First-principles data

Pmmn Cu3Al(001) on I-42m Cu2HgGeS4(110) / r²SCAN+rVV10 / shortest distance across the interface: 2.25 angstrom / potential step due to the interface dipole: -1.19 eV
single-layer BiOI contacted by Bi(01-12) / r²SCAN+rVV10 with HSE06 band edges (remark: this method failed a lab check: a barrier's change between two contacts, against spectra) / ΦBp: 2.386 eV
TiRe(100) on CoO(100) / r²SCAN+rVV10 (remark: this method failed a lab check: work of separation) / work of separation per unit area: 4.91 J/m2
Au3Cu on Si(001) / DFT (r2SCAN) / interfacial energy: 0.38 J/m2